First-principles data

[MACE-MPA-0+D3(BJ) (machine-learned potential)] zinc orthosilicate [No. 122], neutral lithium at an interstitial site, relative to the pure elements, supercell of 28 atoms: formation energy = -0.31 eV
[r²SCAN] ordered In0.8Al0.2P [No. 8], neutral phosphorus vacancy (site 2 of 5), relative to the pure elements, supercell of 30 atoms: formation energy = 2.83 eV
[MACE-MPA-0 (machine-learned potential)] ordered Ge0.5Si2.5N4 [No. 6], neutral nitrogen vacancy (site 6 of 8), relative to the pure elements, supercell of 28 atoms: formation energy = 4.73 eV
[MACE-MPA-0+D3(BJ) (machine-learned potential)] ordered InP0.6Sb0.4 [No. 8], neutral indium vacancy (site 4 of 5), relative to the pure elements, supercell of 30 atoms: formation energy = 1.44 eV
[GGA-PBE] Hf3ZrO8 [Pmm2], neutral O vacancy (site 5 of 6), 24-atom cell, from the pure elements: formation energy = 5.82 eV
[MACE-MPA-0 (machine-learned potential)] PtAgCuZn [No. 25], neutral silver antisite on the zinc site, relative to the pure elements, supercell of 32 atoms: formation energy = 0.49 eV
[GGA-PBE] In2AlNSb2 [No. 156], neutral aluminum vacancy, relative to the pure elements, supercell of 24 atoms (remark: doubtful: it includes the strain energy of another functional's geometry): formation energy = 2.30 eV
[DFT-LDA] Ge3Si3N8 [R-3m], neutral Ge-on-Si antisite (4-fold site), 28-atom cell, from the pure elements (remark: doubtful: it includes the strain energy of another functional's geometry): formation energy = 2.05 eV
[GGA-PBEsol] wurtzite zinc monosulfide, neutral sulfur vacancy, 36-atom cell, Zn-rich growth conditions: formation energy = 2.40 eV
[rSCAN] B12P6As3BiSb2 [No. 6], neutral boron vacancy (site 4 of 9), relative to the pure elements, supercell of 24 atoms (remark: doubtful: it includes the strain energy of another functional's geometry): formation energy = 1.43 eV
[GGA-PBE] Sb4Se3Te3 [Pm], neutral Se-on-Sb antisite (next to 4 Se and 2 Te), 40-atom cell, from the pure elements (remark: doubtful: it includes the strain energy of another functional's geometry): formation energy = 1.01 eV
[SevenNet-0 (machine-learned potential)] Ti4C3N [No. 221], neutral nitrogen antisite on the carbon site, relative to the pure elements, supercell of 32 atoms: formation energy = -1.89 eV
[SevenNet-0 (machine-learned potential)] Ti2MnCo [No. 225], neutral titanium antisite on the manganese site, relative to the pure elements, supercell of 32 atoms: formation energy = 1.50 eV
[rSCAN] ordered AlAs0.5P0.5 [No. 115], neutral arsenic antisite on the phosphorus site, relative to the pure elements, supercell of 32 atoms (remark: doubtful: it includes the strain energy of another functional's geometry): formation energy = 0.19 eV
[GGA-PBEsol] iridium(IV) oxide [No. 136], neutral boron at an interstitial site, 24-atom cell, Ir-rich growth conditions: formation energy = 0.51 eV
[DFT-LDA] ordered PbSe0.5Te0.5 [No. 166], neutral selenium vacancy, relative to the pure elements, supercell of 28 atoms (remark: doubtful): formation energy = 2.02 eV